First-principles data

1. HCOO adsorbed on the Ir(111) surface with 1.9 preadsorbed Cp ligands per nm², A = 1.61 nm²: RPBE//rev-vdW-DF2 (remark: the same calculation in rev-vdW-DF2 missed its lab check on clean surfaces; the layer has a lower arrangement that the search missed; the clean surface's cell may differ in width) E_ads − E_ads(clean surface), positive if weaker 0.26 eV
2. CO2 on O/Rh(211) at an O precoverage of 7.5 atoms/nm², A = 1.07 nm²: RPBE//rev-vdW-DF2 (remark: the same calculation in rev-vdW-DF2 missed its lab check on clean surfaces; it binds differently on the clean surface) E_ads − E_ads(clean surface), positive if weaker -0.31 eV
3. COOH adsorbed on Ru(0001) precovered with 2.5 acac per nm², 1.59 nm² cell, acac: acetylacetonate: r2SCAN+rVV10//rev-vdW-DF2 (remark: the same calculation in rev-vdW-DF2 missed its lab check on clean surfaces; the clean surface's cell may differ in width) E_ads − E_ads(clean surface), positive if weaker 0.13 eV
4. NiCp(NO) adsorbed on Ni-terminated δ-Ni2Si(100) (axes b < a < c) precovered with 4.8 I per nm², A = 1.05 nm²: r2SCAN+rVV10//rev-vdW-DF2 (remark: the same calculation in rev-vdW-DF2 missed its lab check on clean surfaces; an adsorbate's ring lies on the surface, and has nearly left its metal; it binds differently on the clean surface) E_ads − E_ads(clean surface), positive if weaker 1.48 eV
5. Co(Me-amd)2 adsorbed on Si-terminated CoSi2(111) precovered with 8.1 Cl per nm², 1.49 nm² cell, Me-amd: N,N'-dimethylacetamidinate: rev-vdW-DF2 (remark: this method missed its lab check on clean surfaces; the surface itself rearranges; includes a transfer of charge that depends on the cell, and is probably overstated; it binds differently on the clean surface) E_ads − E_ads(clean surface), positive if weaker 2.34 eV
6. SiH2I2/Si-terminated Mo3Si(110) with an I precoverage of 5.9 nm⁻², A = 1.35 nm²: optB88-vdW//rev-vdW-DF2 (remark: the same calculation in rev-vdW-DF2 missed its lab check on clean surfaces; an adsorbed state may be short-lived; it may split as it lands; it binds differently on the clean surface) E_ads − E_ads(clean surface), positive if weaker 1.22 eV
7. SiH3Cl on (CH3)3CN-precovered (2.4 nm⁻²) Si-terminated tetragonal MoSi2(112), A = 1.65 nm²: rev-vdW-DF2 (remark: this method missed its lab check on clean surfaces; the clean surface's cell may differ in width) E_ads − E_ads(clean surface), positive if weaker 0.00 eV
8. CH2 on acac-precovered Mo(110) (2.3 acac/nm²), 1.75 nm² cell, acac: acetylacetonate: rev-vdW-DF2 (remark: this method missed its lab check on clean surfaces; the layer rearranges into a lower form than its reference; the clean surface's cell may differ in width) E_ads − E_ads(clean surface), positive if weaker 0.21 eV
9. SiH2I2/Si-terminated NbSi2(10-12) with an I precoverage of 5.2 nm⁻², A = 1.53 nm²: rev-vdW-DF2 (remark: this method missed its lab check on clean surfaces; the surface itself rearranges; an adsorbate has partly split; an adsorbed state may be short-lived; it may split as it lands; it binds differently on the clean surface) E_ads − E_ads(clean surface), positive if weaker 0.86 eV